Computed values

Calculations on ZrW2HfC4 (C2/m) with vdW-DF2 yield a density of states within about 0.2 eV of the Fermi level of 0.322 states/eV per atom.
With DFT-LDA, we obtain for TiPtAl2 (P4/mmm) (on the lattice of TiNiAl2) a density of states within about 0.2 eV of the Fermi level of 0.323 states/eV per atom and a mean Fermi velocity of 4.245 10⁵ m/s.
Calculations on cubic Heusler Mn3Ge with DFT-LDA yield a density of states within about 0.2 eV of the Fermi level of 1.145 states/eV per atom, a mean Fermi velocity of 1.756 10⁵ m/s, a spin polarisation near the Fermi level of 55.89 % and a largest spin moment on one atom of 2.059 μB. Experiment gives Mn3Ge (hexagonal, P63/mmc) an ordered moment of 2 μB (for Mn, neutron diffraction).
With r2SCAN+SOC, we obtain for Zr5Ir4Co (P4/mmm) a density of states within about 0.2 eV of the Fermi level of 0.722 states/eV per atom, a largest spin moment on one atom of 1.464 μB and a largest orbital moment on one atom, in size of 0.054 μB.
Calculations on Hf6NiAs2 (P-62m) with HISS yield a density of states within about 0.2 eV of the Fermi level of 0.403 states/eV per atom.
Calculations on TaRh3 (I4/mmm) with HSEsol yield a density of states within about 0.2 eV of the Fermi level of 0.520 states/eV per atom.
Calculations on Sn3Ga (Pm-3m) (on the lattice of Cu3Ga) with r2SCAN meta-GGA yield a density of states within about 0.2 eV of the Fermi level of 0.371 states/eV per atom, an elastic constant C11 of 795.5 GPa, an elastic constant C12 of 814.6 GPa, an elastic constant C44 of 218.9 GPa, a shear modulus (Hill average) of 67.19 GPa and a Young's modulus (Hill average) of 196.1 GPa.
With r2SCAN meta-GGA, we obtain for Y4LuSb5 (I4/m) a density of states within about 0.2 eV of the Fermi level of 0.114 states/eV per atom.
With r2SCAN meta-GGA, we obtain for FeTi2Si2 (Immm) (+4.5% shear strain between [001] and [010]) a density of states within about 0.2 eV of the Fermi level of 0.689 states/eV per atom, an energy relative to the unstrained cell of 11.77 meV/atom and a shear stress of 6.099 GPa.
Calculations on TiMnFe4 (F-43m) with DFT (PBEsol) yield a density of states within about 0.2 eV of the Fermi level of 0.849 states/eV per atom, a spin polarisation near the Fermi level of 16.40 % and a largest spin moment on one atom of 3.186 μB.
With DFT-LDA, we obtain for In2O (P-3m1) a density of states within about 0.2 eV of the Fermi level of 0.188 states/eV per atom and a mean Fermi velocity of 6.445 10⁵ m/s.
With r2SCAN-L, we obtain for Li2SnSTe2 (P3m1) a density of states within about 0.2 eV of the Fermi level of 0.443 states/eV per atom.
Calculations on Nb4Au3 (P6/mmm) with SOGGA yield a density of states within about 0.2 eV of the Fermi level of 0.921 states/eV per atom.
With OFR2, we obtain for NbMoTe4 (R3m) (at 1.5 GPa) a density of states within about 0.2 eV of the Fermi level of 0.499 states/eV per atom.
Calculations on Ba2IrO4 (I4/mmm) (-1% biaxial strain in the (001) plane) with r2SCAN meta-GGA yield a density of states within about 0.2 eV of the Fermi level of 0.497 states/eV per atom, an energy relative to the unstrained cell of 3.417 meV/atom and a mean in-plane stress, positive in tension of -3.351 GPa.
Calculations on Ta2Ir5Mn (Amm2) with DFT (PBEsol) yield a density of states within about 0.2 eV of the Fermi level of 0.579 states/eV per atom, a spin polarisation near the Fermi level of -24.04 % and a largest spin moment on one atom of 2.221 μB.